DFT results

PBEsol run on wurtzite Si0.5Ge0.5 (space group P6_3mc) finished: E_form = 0.04 eV/atom
PBE run on BiCa2Br (space group P-6m2) finished: E_form = -1.23 eV/atom